* Hf6CoPd2 (Amm2), (010) surface, 6.9 Å film: HSEsol workfunction 4.08 eV